HSE06 predicts that In substituting for Cd in Cd2Zn3O5 (space group R-3m) (1 in 8) (remark: doubtful: it includes the strain energy of another functional's geometry) has a substitutional energy of -0.08 eV.
HSE06 gives the (11-20) surface plane of ordered Rb0.5K2.5P (space group P3m1) (5.7 Å thick film) a mean NN distance of 3.255 Å, a film thickness measured between the outermost atomic centers of 3.728 Å and a min. internuclear distance of 3.152 Å.
LAK gives the (11-20) surface plane of B2PSb (space group R3m) (3.5 Å thick film) a calculated Eg (direct) of 1.564 eV.
PBEsol predicts that the (11-20) surface plane of Be2HgZnTe4 (space group P3m1) (6.3 Å thick film) has an ionisation energy of 5.45 eV.
HISS predicts that a sheet of Cu2CrSe4 (space group I-42m) (1 layer) has a calculated Eg (direct) of 1.532 eV.
HSE06 gives the (10-10) surface plane of BaGdO3 (space group R-3c) (5.3 Å thick film) an E_vac − E_CBM of 3.54 eV.
r2SCAN+rVV10+SOC gives the (010) surface of Ba2YS3 (space group C2/m) (18.9 Å film) a work function of 2.40 eV.
PBEsol predicts that Nb2Mo3 (space group P4/mmm) has a DOS within ~0.2 eV of EF of 0.604 states/eV per atom, a shear modulus (VRH average) of 100.2 GPa, a Young's modulus (Voigt–Reuss–Hill average) of 264.2 GPa, a C11 of 431.0 GPa, a C12 of 141.7 GPa and a C13 of 151.6 GPa.